DFT results

r²SCAN with semicore states run on a-In–Ga–Zn–O with cation ratio In:Ga:Zn = 10:1:1, O atom (bonded to 4 In at 2.16 to 2.19 Å), pristine structure from quench run 1 (remark: such values missed their lab check; a learned potential made the glass) finished: nuclear quadrupole coupling constant C_Q of ¹⁷O = -1.44 MHz